Computed values

Formula & Space group & Functional & Result & lab value \\
\hline
intermetallic MgAgZn2 & I4/mmm, no. 139 & PET-MAD-S 1.6 (machine-learned potential) & isotropic shear modulus μ (Hill approximation) 19.94 GPa; E_Hill 54.86 GPa; stiffness matrix element C11 91.76 GPa; stiffness matrix element C12 72.06 GPa; stiffness matrix element C13 63.78 GPa; stiffness matrix element C33 83.75 GPa & - \\
intermetallic V3Ru2Ir & C2/m, no. 12 & PET-OMat-S (machine-learned potential) & isotropic shear modulus μ (Hill approximation) 78.63 GPa; E_Hill 212.6 GPa; Poisson's ratio from the Hill-averaged bulk and shear moduli 0.352; aggregate compressional wave velocity V_P 5.599 km s⁻¹; isotropic aggregate V_S 2.678 km s⁻¹; Debye temperature (elastic) 373.7 K & - \\
titanium niobium aluminum carbide (TiNb2AlC2) & P3m1, no. 156 & PET-OMat-S (machine-learned potential) & isotropic shear modulus μ (Hill approximation) 119.4 GPa; E_Hill 292.8 GPa; stiffness matrix element C11 331.5 GPa; stiffness matrix element C12 91.63 GPa; stiffness matrix element C13 113.1 GPa; stiffness matrix element C33 305.1 GPa & - \\
BaCdPt2Al & I-4m2 & SevenNet-l3i5 (machine-learned potential) & isotropic shear modulus μ (Hill approximation) 17.11 GPa; E_Hill 47.73 GPa; stiffness matrix element C11 91.85 GPa; stiffness matrix element C12 65.29 GPa; stiffness matrix element C13 68.02 GPa; stiffness matrix element C33 93.90 GPa & - \\
zinc-blende gallium monophosphide & F-43m, no. 216 & PET-OMAD-S (machine-learned potential) & isotropic shear modulus μ (Hill approximation) 45.11 GPa; E_Hill 113.6 GPa; stiffness matrix element C11 119.0 GPa; stiffness matrix element C12 58.15 GPa; stiffness matrix element C44 58.75 GPa; Poisson's ratio from the Hill-averaged bulk and shear moduli 0.259 & shear modulus 56.5 GPa, Young's modulus 140 GPa, C11 140.5 GPa (cubic), C12 62.03 GPa (zinc blende, 300 K), C44 70.5 GPa (single crystal, 298 K), Poisson's ratio 0.31 (single crystal) \\
intermetallic BaPt4In & F-43m, no. 216 & PET-OMat-S (machine-learned potential) & isotropic shear modulus μ (Hill approximation) 32.27 GPa; E_Hill 88.80 GPa; stiffness matrix element C11 164.9 GPa; stiffness matrix element C12 96.15 GPa; stiffness matrix element C44 30.95 GPa; Poisson's ratio from the Hill-averaged bulk and shear moduli 0.376 & - \\
Al4P2AsSb & I-4, no. 82 & PET-OMAD-S (machine-learned potential) & isotropic shear modulus μ (Hill approximation) 37.46 GPa; E_Hill 95.25 GPa; stiffness matrix element C11 103.3 GPa; stiffness matrix element C12 51.80 GPa; stiffness matrix element C13 53.00 GPa; stiffness matrix element C33 102.9 GPa & - \\
Ni2PtB3 & C2/m & PET-OMat-S (machine-learned potential) & isotropic shear modulus μ (Hill approximation) 60.16 GPa; E_Hill 162.9 GPa; highest zone-center phonon frequency of the computed cell 729.6 cm^-1; enthalpy of mixing ΔH_mix from the R-3m end members PtB and NiB 8.915 meV atom⁻¹; Poisson's ratio from the Hill-averaged bulk and shear moduli 0.354; aggregate compressional wave velocity V_P 5.234 km s⁻¹ & - \\
potassium yttrium indium oxide (K2YInO4) & P2/m, no. 10 & DFT (PBEsol) & isotropic shear modulus μ (Hill approximation) 50.57 GPa; E_Hill 127.9 GPa; Poisson's ratio from the Hill-averaged bulk and shear moduli 0.264; aggregate compressional wave velocity V_P 5.753 km s⁻¹; isotropic aggregate V_S 3.258 km s⁻¹ & - \\
Pd3Co2CuIn6 & R-3 & SevenNet-l3i5 (machine-learned potential) & isotropic shear modulus μ (Hill approximation) 12.13 GPa; E_Hill 34.72 GPa; stiffness matrix element C11 86.87 GPa; stiffness matrix element C12 83.28 GPa; stiffness matrix element C13 74.49 GPa; stiffness matrix element C33 116.5 GPa & - \\
ruthenium tungsten oxide (RuWO4) & I4_1md, no. 109 & DFT (PBEsol) & isotropic shear modulus μ (Hill approximation) 103.9 GPa; E_Hill 276.4 GPa; highest zone-center phonon frequency of the computed cell 874.5 cm^-1; Poisson's ratio from the Hill-averaged bulk and shear moduli 0.331; aggregate compressional wave velocity V_P 6.772 km s⁻¹; isotropic aggregate V_S 3.406 km s⁻¹ & - \\
Al7P3As3Sb & R3m & DFT (PBEsol) & isotropic shear modulus μ (Hill approximation) 39.79 GPa; E_Hill 101.2 GPa; stiffness matrix element C11 134.6 GPa; stiffness matrix element C12 47.09 GPa; stiffness matrix element C13 39.41 GPa; stiffness matrix element C33 145.4 GPa & - \\
Cd2Pb4Se5Te & P-3m1, no. 164 & MACE-MPA-0 (machine-learned potential) & isotropic shear modulus μ (Hill approximation) 17.58 GPa; E_Hill 46.71 GPa; stiffness matrix element C11 66.18 GPa; stiffness matrix element C12 34.93 GPa; stiffness matrix element C13 34.70 GPa; stiffness matrix element C33 66.63 GPa & - \\
Na2Li4AcScP4 & C2/m & PET-OMat-S (machine-learned potential) & isotropic shear modulus μ (Hill approximation) 35.36 GPa; E_Hill 83.36 GPa; highest zone-center phonon frequency of the computed cell 460.6 cm^-1; enthalpy of mixing ΔH_mix from the P-3m1 end members NaLi2AcP2 and NaLi2ScP2 53.23 meV atom⁻¹; Poisson's ratio from the Hill-averaged bulk and shear moduli 0.179; aggregate compressional wave velocity V_P 5.082 km s⁻¹ & - \\
cesium metatantalate (CsTaO3) & R-3, no. 148 & MACE-MPA-0 (machine-learned potential) & isotropic shear modulus μ (Hill approximation) 27.60 GPa; E_Hill 69.53 GPa; stiffness matrix element C11 172.9 GPa; stiffness matrix element C12 86.30 GPa; stiffness matrix element C13 15.01 GPa; stiffness matrix element C33 30.73 GPa & - \\
Al6WO12 & R-3 & MACE-MPA-0 (machine-learned potential) & isotropic shear modulus μ (Hill approximation) 105.4 GPa; E_Hill 271.0 GPa; stiffness matrix element C11 345.2 GPa; stiffness matrix element C12 119.8 GPa; stiffness matrix element C13 160.3 GPa; stiffness matrix element C33 330.5 GPa & - \\